| Crystal | Space group | Method | Phonon-limited (1/ρ)(dρ/dT) at T = 300 K [% per K] |
|---|---|---|---|
| Hf₂Ti₂N₃ | C2/m, monoclinic | Ziman's formula (on r2SCAN's electron-phonon coupling, with PBEsol's spin-orbit correction) | 0.446 |
| Sc₄Bi₃Se | Cmmm, orthorhombic | Ziman's formula (on r2SCAN's electron-phonon coupling, with PBEsol's spin-orbit correction) | 0.359 |
| Nb₂SnC MAX phase | P6₃/mmc, hexagonal | Ziman's formula (on r2SCAN's electron-phonon coupling, with PBEsol's spin-orbit correction) | 0.399 |
| La₃Ta₂N₆ | I4/mmm, tetragonal | Ziman's formula (on r2SCAN's electron-phonon coupling, with PBEsol's spin-orbit correction) | 0.421 |